Simulation summary

Q: What does r2SCAN meta-GGA give for a Si dangling bond (backed by three Si) near the interface of HfSiO4 on Si(001) (0.5 Å into the Si from interface 2, the lower (001) face of Si against HfSiO4, total charge 0, reaction: Si-H + HF → Si-F + H2) (remark: one path at one site in one model; not checked against measurements)?
A: The IS energy vs. isolated neutral passivated site + HF(g) is -0.32 eV, the energy of the transition state with respect to a lone neutral passivated site and a free HF molecule is 1.11 eV, the final-state energy relative to the isolated neutral passivated site and gas-phase HF is -0.83 eV and the total-energy change from separated reactants to separated products is -0.98 eV.

Q: What does HISS give for a Si dangling bond bonded to three C atoms near the interface between nitrided SiO₂ and the polar faces of 4H-SiC (0.7 Å into the 4H-SiC from interface 1, the Si face, (0001), of 4H-SiC against nitrided SiO2, total charge 0, reaction: Si-H + HF → Si-F + H2) (remark: one path at one site in one model; not checked against measurements)?
A: The IS energy vs. isolated neutral passivated site + HF(g) is 0.02 eV, the energy of the transition state with respect to a lone neutral passivated site and a free HF molecule is 1.90 eV and the total-energy change from separated reactants to separated products is -1.18 eV.